| compound | space group | case | theory | remark | formation energy [eV per atom] |
|---|---|---|---|---|---|
| tetragonal Sr2MnCrO6 | P4/mmm | - | DFT (PBE) | - | -2.32 |
| tetragonal tellurium(II) iodide | P42/mnm | - | r2SCAN+D3(BJ) | - | -0.23 |
| AuAlSSe | Cc | - | DFT (r2SCAN) | - | -0.72 |
| rhombohedral NiZnTe2 | R3m | - | DFT (PBE) | doubtful: it includes the strain energy of another functional's geometry | -0.15 |
| rhombohedral Li4CaZnSn2 | R-3m | - | DFT (PBE) | - | -0.36 |
| cubic Ba2TiSnO6 | Fm-3m | - | DFT (r2SCAN) | - | -2.94 |
| orthorhombic BaSrMn2O5 | Pmc21 | spins ferromagnetic | TPSS | doubtful: it includes the strain energy of another functional's geometry | -2.28 |
| tetragonal tungsten diarsenide | I4/mmm | - | vdW-DF-C09 | - | 0.25 |
| orthorhombic silicon tetrahydride | Cmcm | - | DFT (PBEsol) | - | 0.36 |
| trigonal InGa5PAs5 | P3m1 | - | PBE+D3 | doubtful: it includes the strain energy of another functional's geometry | -0.32 |
| orthorhombic NbAg | Pmma | - | DFT (PBE) | - | 0.28 |
| trigonal TiW3C2N2 | P3m1 | - | PET-OMAD-S (machine-learned potential) | - | -0.60 |